DFT results

formula & symmetry & method & result \\
\hline
Rh$_4$IrZn & No. 47 & DFT-r2SCAN & average volume per atom 13.8 Å³ per atom \\
ScIr$_2$Al & No. 123 & DFT-r2SCAN & imaginary part of the dielectric constant due to interband transitions at 3 eV 9.9; imaginary part of the dielectric constant due to interband transitions at 5 eV 13 \\
C$_5$H$_7$CdCl$_2$N$_3$O$_3$ & No. 2 & r2SCAN+rVV10 & C$_{24}$ 4.1 GPa; C$_{25}$ -0.4 GPa; C$_{26}$ 10.8 GPa; C$_{34}$ -1.3 GPa; C$_{35}$ -6.3 GPa; C$_{36}$ 3.3 GPa \\
Nb$_2$RuB$_2$ & No. 71 & DFT-r2SCAN & main component V$_{zz}$ of the EFG tensor at Nb -4.21 ×10²¹ V/m²; Nb quadrupolar asymmetry parameter η$_Q$ 0.50; magnitude of e²qQ/h at the Nb site 32.6 MHz; maximum niobium nuclear quadrupole resonance (NQR) frequency 5.32 MHz; main component V$_{zz}$ of the EFG tensor at Ru 11.1 ×10²¹ V/m²; Ru quadrupolar asymmetry parameter η$_Q$ 0.09 \\